DFT results

compound; space group; case; functional; remark; surface energy γ [J/m^2]; observed
molybdenum digermanide (MoGe2); Pnma, No. 62; (010) face, film 7.0 angstroms in thickness; PET-OMAD-S (machine-learned potential); -; 2.01; -
WSiC2; P3m1, No. 156; (11-20) face, film 4.6 angstroms in thickness; PBE; doubtful: it includes the strain energy of another functional's geometry; 2.06; -
AuCu; Pmmn; (100) surface, 8.4 Å film; PBEsol; -; 1.49; -
LiPd2Mn; Fm-3m, No. 225; (110) face, film 8.5 angstroms in thickness; SevenNet-0 (machine-learned potential); -; 1.02; -
ZrHfN; Cmmm, No. 65; (010) face, film 15.4 angstroms in thickness; PET-MAD-S 1.6 (machine-learned potential); -; 2.33; -
Ge2N2O; Cmc21, No. 36; (010) face, film 8.8 angstroms in thickness; PBE+D3(BJ); doubtful: it includes the strain energy of another functional's geometry; 1.63; -
AlGaP2; R3m, No. 160; (11-20) face, film 5.8 angstroms in thickness; LAK; doubtful: it includes the strain energy of another functional's geometry; 1.07; -
MoTiN2; P-6m2, No. 187; (11-20) face, film 7.1 angstroms in thickness; PBE; doubtful: it includes the strain energy of another functional's geometry; 2.76; -
LiAsSe2; C2/m, No. 12; (110) face, film 10.8 angstroms in thickness; MACE-MPA-0 (machine-learned potential); -; 0.07; -
tin monophosphide (SnP); I4mm, No. 107; (110) face, film 10.8 angstroms in thickness; LDA; doubtful: it includes the strain energy of another functional's geometry; 0.67; -
hafnium titanate (HfTiO4); C2/m, No. 12; (100) face, film 12.2 angstroms in thickness; r2SCAN+D3(BJ)-ATM; doubtful: it includes the strain energy of another functional's geometry; 1.90; -
Mn2AlAs; P21; (100) surface, 9.4 Å film; PBE; -; 1.35; -
strontiofluorite (strontium difluoride); -; (110) face, film 8.2 angstroms in thickness; r²SCAN; -; 0.64; SrF2 (fluorite, Fm-3m): surface energy = 0.42 J/m² (controlled cleavage)
TaMo2; Cmcm; (001) surface, 9.0 Å film; EAM (force field); -; 2.18; -
Ge2SiN4; P21/m; (010) surface, 7.6 Å film; LDA; doubtful: it includes the strain energy of another functional's geometry; 2.55; -
CuPt-ordered GaAlAs2; R3m; (11-20) surface, 14.0 Å film; r²SCAN; doubtful: it includes the strain energy of another functional's geometry; 0.80; -